DFT results

[r²SCAN] RbAgGeF6 (No. 149): electron occupation of the 4p subshell per rubidium atom = 6.0, normalized first moment of the occupied Rb 4p projected density of states about the VBM = -8.64 eV, electron occupation of the 4d subshell per silver atom = 10, normalized first moment of the occupied Ag 4d projected density of states about the VBM = -0.51 eV, electron occupation of the 4s subshell per germanium atom = 0.5, normalized first moment of the occupied Ge 4s projected density of states about the VBM = -8.53 eV
[r2SCAN+rVV10] BaSrAs (P3m1): electron occupation of the 5p subshell per barium atom = 6.0, E_F-referenced center of mass of the occupied Ba 5p partial DOS = -14.21 eV, electron occupation of the 4s subshell per arsenic atom = 1.8, E_F-referenced center of mass of the occupied As 4s partial DOS = -9.79 eV, electron occupation of the 4p subshell per arsenic atom = 5.0, E_F-referenced center of mass of the occupied As 4p partial DOS = -1.83 eV
[r²SCAN] Y3Mn4Ge4 (No. 71): electron occupation of the 4d subshell per yttrium atom = 2.2, E_F-referenced center of mass of the occupied Y 4d partial DOS = -2.55 eV, electron occupation of the 3d subshell per manganese atom = 5.6, E_F-referenced center of mass of the occupied Mn 3d partial DOS = -3.08 eV, electron occupation of the 4s subshell per germanium atom = 1.4, E_F-referenced center of mass of the occupied Ge 4s partial DOS = -9.10 eV
[r2SCAN+rVV10] C16H14O4S (No. 2): electron occupation of the 3p subshell per sulfur atom = 3.7, normalized first moment of the occupied S 3p projected density of states about the VBM = -3.36 eV